adatom-bearing Fe(110), added Fe atom (originally bonded to 4 Fe) carrying 2 CH3COO, surface unit cell of 1.44 nm² by r2SCAN+rVV10 (remark: a state may be metastable) → Bader charge of the Fe atom 0.71 e, total Bader charge of the ligands -1.51 e, outward displacement of the Fe atom 0.13 Å, length of the Fe atom's shortest bond to the surface 2.41 Å, number of the Fe atom's remaining bonds to the surface 4
WO3 (space group P21/c), interstitial Fe by DFT (r2SCAN) → Bader charge of the Fe atom (defect charge +5) 1.95 e, Bader charge of the Fe atom (defect charge +4) 1.89 e, Bader charge of the Fe atom (defect charge +3) 1.88 e, Bader charge of the Fe atom (defect charge +2) 1.57 e